DFT results

| crystal | system | functional | remark | Ea from the adsorbed reactant [eV] | reverse barrier referenced to the products adsorbed separately [eV] |
|---|---|---|---|---|---|
| decomposition of surface-bound HCOOH to surface-bound COOH and H on Mo(110) with 5.3 coadsorbed Br atoms per nm² | 1.12 nm² cell | optB88-vdW//rev-vdW-DF2 | the same calculation in rev-vdW-DF2 missed its lab check on clean surfaces' barriers; the layer rearranges into a higher form than its reference, and a lower one may exist; the barrier may be too high, as the path starts above the reactants' lowest state | 0.44 | 0.96 |